Simulation summary

Y4Sc3S8 in C2/m by r2SCAN => theoretical density 3.94 g cm⁻³, decomposition energy (negative if stable) 14 meV per atom, E_coh 5.75 eV/atom, DOS at the Fermi level 0.38 per eV per atom
La23Se32 in P1 by r2SCAN => theoretical density 6.28 g cm⁻³, decomposition energy (negative if stable) 14 meV per atom, E_coh 5.43 eV/atom, DOS at the Fermi level 0.70 per eV per atom
Hf5Ru6Ga2 in I4/mmm by r2SCAN => theoretical density 12.92 g cm⁻³, decomposition energy (negative if stable) 0 meV per atom, E_coh 6.56 eV/atom, DOS at the Fermi level 0.11 per eV per atom
Cu5TeS3 in Pnma by r2SCAN => theoretical density 5.63 g cm⁻³, E_coh 3.59 eV/atom, DOS at the Fermi level 0.677 per eV per atom
Ni2Cu4C in P-3m1 by r2SCAN => theoretical density 8.65 g cm⁻³, decomposition energy (negative if stable) 104 meV per atom, E_coh 4.54 eV/atom, DOS at the Fermi level 0.58 per eV per atom
Li16Zn8Al16Se39 in P1 by r²SCAN+rVV10 => theoretical density 3.81 g cm⁻³, decomposition energy (negative if stable) 40 meV per atom, E_coh 3.71 eV/atom
WZn3As4 in I-42m by r²SCAN+rVV10 => theoretical density 6.29 g cm⁻³, E_coh 3.16 eV/atom, DOS at the Fermi level 0.133 per eV per atom
Rh5Cd2SiB2 in P4/mbm by LDA => theoretical density 10.57 g cm⁻³, decomposition energy (negative if stable) 2 meV per atom, DOS at the Fermi level 0.24 per eV per atom
BaNi7Sn12 in Im-3 by r2SCAN => theoretical density 7.51 g cm⁻³, decomposition energy (negative if stable) 202 meV per atom, E_coh 3.74 eV/atom, DOS at the Fermi level 0.47 per eV per atom
TaCo3 in P63/mmc by r2SCAN => theoretical density 12.54 g cm⁻³, decomposition energy (negative if stable) 20 meV per atom, E_coh 5.62 eV/atom, DOS at the Fermi level 0.78 per eV per atom [experiment: TaCo3 (α, Cu3Au type, Pm-3m): density 12.25 g/cm³ (X-ray density, metastable phase, X-ray diffraction)]
FrCsS in P4/nmm by rev-vdW-DF2 => theoretical density 4.74 g cm⁻³, decomposition energy (negative if stable) 15 meV per atom
beta-BeO by r2SCAN => theoretical density 2.91 g cm⁻³, decomposition energy (negative if stable) 15 meV per atom, E_coh 6.26 eV/atom [experiment: density 2.69 g/cm³ (beta, tetragonal); BeO (P63mc): cohesive energy 1183.1 kJ/mol (298.15 K, enthalpy of atomisation at 298 K)]
Ga5B3P8 in P-4 by r²SCAN+rVV10 => theoretical density 3.96 g cm⁻³, E_coh 4.28 eV/atom
Sc2WC2Br in P63/mmc by r2SCAN => theoretical density 7.38 g cm⁻³, E_coh 6.24 eV/atom, DOS at the Fermi level 0.269 per eV per atom
Dy5Mo(BO3)6 in P-3 by r2SCAN => theoretical density 6.05 g cm⁻³
InGa3Sb3As in Pmn21 by r²SCAN+rVV10 => theoretical density 5.61 g cm⁻³, E_coh 3.13 eV/atom